Computed values

Q: What does r2SCAN give for BaAl2O(BO3)2 (R32)?
A: The incompressibility is 96 GPa.

Task: estimate the r2SCAN+U result for Co3(C2O4)(SeO3)2 (C2/m).
Answer: incompressibility 72 GPa

Task: estimate the r2SCAN result for LaTiSi3 (P63/mmc, No. 194).
Answer: incompressibility 105 GPa

Task: estimate the r2SCAN result for BaCu2SnS4 (C2, No. 5).
Answer: incompressibility 39 GPa

Q: What does r2SCAN+rVV10 give for RbCd4AsP2 (R-3m)?
A: The incompressibility is 45 GPa.

Q: What does r2SCAN give for TiWB2 (Pmc21)?
A: The incompressibility is 294 GPa.

Q: What does r2SCAN give for SrNiIrCu (R3m, No. 160)?
A: The incompressibility is 92 GPa.

Task: estimate the r2SCAN result for TaGe2 (P6222).
Answer: incompressibility 163 GPa